PbZnTe2 (I-42d) by HSE06 -> formation energy -0.39 eV per atom
IrCu4Ag4 (No. 139) by r2SCAN+rVV10 (remark: doubtful: it includes the strain energy of another functional's geometry) -> formation energy 0.23 eV per atom
CaPt2AlGa (No. 129) by r²SCAN -> formation energy -1.05 eV per atom
La4PTe2S (No. 10) by LAK (remark: doubtful: it includes the strain energy of another functional's geometry) -> formation energy -1.95 eV per atom
RhCo2Cu2Al5 (No. 12) by MACE-MPA-0 (machine-learned potential) -> formation energy -0.43 eV per atom
ScAgHfS4 (No. 74) by LDA (remark: doubtful: it includes the strain energy of another functional's geometry) -> formation energy -1.50 eV per atom
Pt7Al (No. 225) by GGA-PBEsol -> formation energy -0.34 eV per atom
CdHg2Zn2Se5 (R3m) by LDA -> formation energy -0.37 eV per atom
Ge6SnTe8 (R-3) by rev-vdW-DF2 -> formation energy -0.03 eV per atom
Al2GeO (No. 122) by SevenNet-l3i5 (machine-learned potential) -> formation energy -0.98 eV per atom
MnFe2Sn (No. 123) by r²SCAN (remark: doubtful: it includes the strain energy of another functional's geometry) -> formation energy 0.28 eV per atom
Fe4IrMnSi2 (P-4m2) by LDA -> formation energy -0.36 eV per atom
AuHg2GaTe4 (No. 82) by PBEsol+D3(BJ) (remark: doubtful: it includes the strain energy of another functional's geometry) -> formation energy -0.09 eV per atom
ordered Sr0.5Ca0.5Si0.75Ge0.25N (No. 6) by MS-B86bl (remark: doubtful: it includes the strain energy of another functional's geometry) -> formation energy -0.57 eV per atom
PdSi2 (No. 12) by OFR2 -> formation energy -0.16 eV per atom
NbMoAuAl5 (No. 25) by WC -> formation energy -0.37 eV per atom